Calculated properties

According to r²SCAN+rVV10, tetragonal (P42/nmc) ZrO2 with Al on 12.5% of the cation sites and compensating vacancies on 3.12% of the O sites, with the dopants filling adjacent cation planes in turn, normal to the polar phase's c axis (stress-free, Zr28Al4O62 cell) (remark: the cell is held, and may deform if free) has an average transverse effective charge Z*T of Al of 3.15 e, an average transverse effective charge Z*T of Zr of 5.32 e and an average transverse effective charge Z*T of O of -2.60 e.